Simulation summary

Crystal & Space group & Method & Formation energy [eV/atom] \\
\hline
Au7 Ni3 & C2/m & MACE-MPA-0 (machine-learned potential) & 0.10 \\
ordered Na0.5Li0.5RuS3 & C2 & MACE-MPA-0 (machine-learned potential) & -0.45 \\